DFT results

| Compound | Space group | Method | Average volume per atom [Å3/atom] |
|---|---|---|---|
| trigonal In4N3As | P3m1, trigonal | r2SCAN meta-GGA | 18.2 |